Calculated properties

According to DFT (PBEsol), the band of the O-H stretch of hydrogen-bonded OH bonded to Si (one mode per cell) at the reacting site before the step Al-O-H* + Hf(NMe2)4 → Al-O-Hf(NMe2)3* + HNMe2 (earlier: AlMe3 monomer binds at O-H and loses Me as CH4, then H2O replaces the grafted group's Me with OH, releasing CH4 (twice)) on OH-terminated α-cristobalite SiO2(101) with 4.9 single Si-OH groups per nm² (1.6 nm² surface cell) has a mean internuclear distance r of the bonds taking part in the stretch of 1.014 angstrom.
At the rev-vdW-DF2 level, the band of the antisymmetric N-H stretch of NH2 bonded to Si (the higher in wavenumber of 2 such; one mode per cell) at the reacting site before the step N-H* + Hf(NMe2)4 → N-Hf(NMe2)3* + HNMe2 on amorphous Si3N4 with 4.3 NH2 and 4.3 NH per nm² (1.2 nm² cell) (remark: one small patch, and a learned potential made the glass) shows a mean internuclear distance r of the bonds taking part in the stretch of 1.020 angstrom.
According to DFT (PBEsol), the band of the O-C stretch of CH3 bonded to O (one mode per cell) at the reacting site before the step OMe* + H* → MeOH (earlier: MeOH dissociates at a bond to H) on bare Ir(111) surface (1.0 nm² surface cell) has a mean internuclear distance r of the bonds taking part in the stretch of 1.367 angstrom.
At the r²SCAN+rVV10 level, the band of the antisymmetric Mo-O stretch of O bonded to Hf and Mo (2 modes per cell) at the reacting site before the step O-H* + O-MoO2Cl* → (O)2MoO2* + HCl (earlier: MoO2Cl2 binds at O-H and loses Cl as HCl) on hydroxylated monoclinic HfO2(-111), with 2.3 terminal OH and 2.3 bridging OH per nm² (1.3 nm² cell) (remark: other bonds also changed, which the equation doesn't show) shows a mean internuclear distance r of the bonds taking part in the stretch of 1.774 angstrom and a Cartesian IFC between the bonded atoms in the bond direction of 31.4 eV/Å².
According to rev-vdW-DF2, the band of the antisymmetric Al-O stretch of O bonded to three Al (one mode per cell) at the reacting site after the step O-SiMe3* + AlMe3 → O-AlMe2* + SiMe4 (earlier: SiMe3(NMe2) binds at O-H and loses NMe2 as HNMe2) on OH-terminated α-Al2O3(0001) with 15.3 bridging OH nm⁻² (1.4 nm² surface cell) (remark: the product may have lower forms) has a mean internuclear distance r of the bonds taking part in the stretch of 1.802 angstrom.
According to rev-vdW-DF2, the band of the Al-C stretch of CH3 bonded to Al (mixed with the motion of the slab's own bonds; one mode per cell) at the reacting site after the step AlMe2* → AlMe* + Me* (earlier: AlMe3 monomer dissociates at its bond to Me) on bare amorphous InGaZnO4 (1.2 nm² cell) (remark: one small patch, and a learned potential made the glass; the product may have lower forms) has a mean internuclear distance r of the bonds taking part in the stretch of 1.948 angstrom.
According to DFT (PBEsol), the band of the C-H stretch of CH3 bonded to N (the lower in wavenumber of 2 such; one mode per cell) at the reacting site after the step SiMe3(NMe2) → SiMe3* + NMe2* on m-ZrO2(-111) surface without adsorbates (1.3 nm² surface cell) (remark: the product may have lower forms) has a mean internuclear distance r of the bonds taking part in the stretch of 1.136 angstrom.
At the rev-vdW-DF2 level, the band of the symmetric N-C stretch of CH3 bonded to N (4 modes per cell) at the reacting site after the step Ti(NMe2)4 → Ti(NMe2)3* + NMe2* on bare Ru(0001) surface (1.0 nm² surface cell) (remark: the product may have lower forms) shows a mean internuclear distance r of the bonds taking part in the stretch of 1.464 angstrom.
According to rev-vdW-DF2, the band of the antisymmetric Si-C stretch of C bonded to B and three Si (one mode per cell) at the reacting site after the step BH3(g) → BH2* + H* (at the two atoms of one dimer (bare Si and bare C)) on clean Si(001)-(2×1) surface (2.4 nm² surface cell) (remark: the product may have lower forms) has a mean internuclear distance r of the bonds taking part in the stretch of 2.026 angstrom.
According to rev-vdW-DF2, the band of the Si-S stretch of S bonded to Ge and Si (one mode per cell) at the reacting site after the step S-H* + SiMe3(NMe2) → S-SiMe3* + HNMe2 on Ge(100)-(2×1):H,SH (one of each per dimer, SH at the same end of every dimer in a row) (1.3 nm² surface cell) (remark: the product may have lower forms) has a mean internuclear distance r of the bonds taking part in the stretch of 2.187 angstrom.
According to r²SCAN+rVV10, the band of the Ti-N stretch of N bonded to Hf and five Ti (mixed with the motion of the slab's own bonds; one mode per cell) at the reacting site after the step HfCl4 → HfCl3* + Cl* on clean TiN(100) (1.2 nm² surface cell) (remark: the product may have lower forms) has a mean internuclear distance r of the bonds taking part in the stretch of 2.213 angstrom, a Cartesian IFC between the bonded atoms in the bond direction of 3.4 eV/Å² and an assigned motion's contribution to the vibrational band of 54 %.